| crystal | space group | functional | unscreened Drude plasma energy [eV] | lowest bare plasma energy over all polarisations [eV] | ħω of the lowest plasmon [eV] | solar absorptance of an opaque sample [%] | luminous transmittance of a 10 nm thick film [%] | spectral width of the hyperbolic regime [eV] |
|---|---|---|---|---|---|---|---|---|
| hexagonal Hf3NiRh2Al3 | P-62m | r²SCAN | 3.33 | 1.90 | 17.82 | 44 | 18 | 0.13 |